Compound & Space group & System & Method & Density of states N(E) averaged over approximately EF ± 0.4 eV [states/eV per atom] \\
\hline
Cr1 Mo1 P2 & P-3m1, #164 & SL with (m, n) = (1, 1) & vdW-DF2 & 0.567 \\
LaPdGaN & P4/nmm & - & SCAN & 0.311 \\